Simulation summary

We ran the study of adsorption in HSE06+D4 (starting from r2SCAN's structures) on a (100)-oriented YCu2ScTe4 surface [P2/m, No. 10] and found that its CO adsorption energy (HSE06+D4) is -0.49 eV.
When a (001)-oriented TiTaSbO6 surface [P-1, No. 2] is calculated with the study of adsorption in HSE06+D4 (starting from r2SCAN's structures), the CO adsorption energy (HSE06+D4) is -0.22 eV.
When a (010)-oriented KFeF4 surface [Cmcm, No. 63] is calculated with the study of adsorption in HSE06+D4 (starting from r2SCAN's structures), the CO adsorption energy (HSE06+D4) is -0.23 eV.
We ran the study of adsorption in HSE06+D4 (starting from r2SCAN's structures) on the (001) surface of Sr2Pt7AlAs3 [I-4m2] and found that its CO adsorption energy (HSE06+D4) is -1.725 eV.
We ran the study of adsorption in HSE06+D4 (starting from r2SCAN+rVV10's structures) on a (001)-oriented Ba3In2O6 surface [I4/mmm, No. 139] and found that its CO adsorption energy (HSE06+D4) is -0.79 eV.
When a (021)-oriented Ti2VPt5 surface [Ibam, No. 72] is calculated with the study of adsorption in HSE06+D4 (starting from r2SCAN's structures), the CO adsorption energy (HSE06+D4) is -1.84 eV.
We ran the study of adsorption in HSE06+D4 (starting from r2SCAN+rVV10's structures) on the (0001) surface of tetradymite-type Bi2Te2Se [R-3m] and found that its CO adsorption energy (HSE06+D4) is -0.10 eV.
When the (10-1) surface of Zr5TaC6 [C2/m] is calculated with the study of adsorption in HSE06+D4 (starting from r2SCAN's structures), the CO adsorption energy (HSE06+D4) is -1.64 eV.